Computed values

Calculations on the surface reaction CH3C(C)CHC(CH2)CH2_ads → CH3C(C)CC(CH2)CH2_ads + H_ads on single-crystal Ru(10-15) with rev-vdW-DF2 (remark: this method missed its lab check) yield an activation energy from the adsorbed reactant of 0.70 eV. Calculations on SiH3OH* → SiH3* + OH* on Mo(110) with optB88-vdW//rev-vdW-DF2 (remark: the same calculation in rev-vdW-DF2 missed its lab check; it probably has a faster way to split) yield an activation energy from the adsorbed reactant of 0.58 eV and a TS energy vs. gas-phase reactant of -1.82 eV.